Crystal  Symmetry  Case  Method  Remark  Result
monoclinic ZrO₂  -  vacancy–hydrogen complex (V_Zr–Hᵢ), charge -3, C1 symmetry, local vibrational mode: the 2nd highest of 2, a bend or wag of H across its bond to O  HSE06 at r2SCAN's lattice  the structure may be metastable in r2SCAN  ω_harm 978 cm^-1
dimerized Ge(100) slab (2×1 reconstruction, one terminal H per dimer atom)  -  band of the torsion of CH3 bonded to N (mixed with the skeletal bend at Hf bonded to Ge and three N; 3 modes per cell) at the reacting site after the step Ge-H* + Hf(NMe2)4 → Ge-Hf(NMe2)3* + HNMe2, cell area 1.3 nm²  rev-vdW-DF2  the product may have lower forms  intensity-weighted average harmonic wavenumber 303 cm^-1
beta-Si₃N₄  -  titanium–hydrogen complex (Ti_Si–Hᵢ), charge +1, C1 symmetry, local vibrational mode: the highest of 4, mainly a stretch of N-H  r2SCAN  rough, as the stretch pulls hard on its neighbours  ω_harm 2521 cm^-1; harmonic frequency with the defect's H replaced by D 1851 cm^-1; harmonic vibrational frequency with one ¹⁴N atom 1.07 Å from the defect's H replaced by ¹⁵N 2515 cm^-1
4H-SiC  P63mc  Sc on Si's site next to interstitial C, 4H polytype, charge +1, Cs symmetry, local vibrational mode: the only one, mainly a stretch of C-C  PBEsol at r2SCAN's lattice  -  ω_harm 1677 cm^-1
hydroxylated (0001) face of wurtzite-phase ZnO with bridging OH at an areal density of 5.6 nm⁻²  -  band of the rock of CH3 bonded to Si (mixed with the antisymmetric Si-C stretch of CH3 bonded to Si; the 3rd highest in wavenumber of 3 such; 2 modes per cell) at the reacting site after the step O-H* + SiMe3(NMe2) → O-SiMe3* + HNMe2, cell area 1.1 nm²  rev-vdW-DF2  such values missed their lab check in r2SCAN+rVV10; the slab has an unscreened polarization field; the product may have lower forms  intensity-weighted average harmonic wavenumber 642 cm^-1
hydroxyl-covered (0001) face of alpha-Al₂O₃ with 15.3 bridged OH groups/nm²  -  band of the antisymmetric C-H stretch of CH3 bonded to O (one mode per cell) at the reacting site after the step O-H* + Hf(MeCp)2Me(OMe) → O-Hf(MeCp)2(OMe)* + CH4, cell area 1.4 nm²  r2SCAN+rVV10  such values missed their lab check in r2SCAN+rVV10; the product may have lower forms  harmonic vibrational wavenumber ν̃ 3041 cm^-1; ν_anh (Morse estimate) 2903 cm^-1; harmonic band position after H → D exchange 2253 cm^-1
otherwise H-terminated Si(110)  -  band of the twist of SiH2 bonded to two Si (mixed with the rock of SiH3 bonded to Si; one mode per cell) at the reacting site before the step Si2H5* → SiH* + SiH4(g) (at two bonded surface atoms (Si-Si2H5 and Si-H)), cell area 1.3 nm²  PBEsol  -  harmonic vibrational wavenumber ν̃ 643 cm^-1
α-cristobalite SiO₂(101) slab bearing 4.9 NH₂ per square nanometer of surface  -  band of the antisymmetric C-H stretch of CH3 bonded to C (5 modes per cell) at the reacting site after the step N-H* + Hf(NEtMe)4 → N-Hf(NEtMe)3* + HNEtMe, cell area 1.6 nm²  rev-vdW-DF2  such values missed their lab check in r2SCAN+rVV10; one of several forms of this termination; the product may have lower forms  intensity-weighted average harmonic wavenumber 3001 cm^-1
gaseous GeHBr2⁻  -  singlet, anion of: dibromogermyl radical  ωB97X-D3(BJ)  -  harmonic wavenumber of normal mode 1 of 6 in order of increasing frequency 80 cm^-1; harmonic wavenumber of normal mode 2 of 6 in order of increasing frequency 222 cm^-1; harmonic wavenumber of normal mode 3 of 6 in order of increasing frequency 238 cm^-1; harmonic wavenumber of normal mode 4 of 6 in order of increasing frequency 651 cm^-1; harmonic wavenumber of normal mode 5 of 6 in order of increasing frequency 674 cm^-1; harmonic wavenumber of normal mode 6 of 6 in order of increasing frequency 1867 cm^-1
HfO2  Pca21  vacancy of O next to interstitial H, charge +1, at a 3-fold site of O, C1 symmetry, local vibrational mode: the 3rd highest of 3  RPBE at r2SCAN's lattice  the H fills the vacancy; may lie within the host's longitudinal optical band  ω_harm 794 cm^-1
HfZrO₄  Pc  scandium–hydrogen complex (Sc_Hf–Hᵢ), polar orthorhombic phase, Hf and Zr in alternate (001) planes, charge -2, C1 symmetry, local vibrational mode: the 3rd highest of 3  RPBE at r2SCAN's lattice  -  ω_harm 1048 cm^-1
clean GaN(0001)-2×2 with Ga adatoms  -  gain peak (mostly the antisymmetric stretch of H bonded to two Ga) in the infrared difference spectrum (after less before, reacting groups only, field normal to the surface, 20 cm-1 line width) of the step H2(g) → H* + H* (at an adatom and the nearest rest atom (bare Ga and bare Ga)), cell area 1.0 nm²  r2SCAN+rVV10  the product may have lower forms  harmonic vibrational wavenumber ν̃ 1351 cm^-1